First-principles data

At the r2SCAN+U level, Cu4ZnTa3O12 (R3) shows a formation enthalpy of -2.08 eV per atom. At the r2SCAN meta-GGA level, rhombohedral W₉C₄ (R32, No. 155) shows a formation enthalpy of 0.01 eV per atom.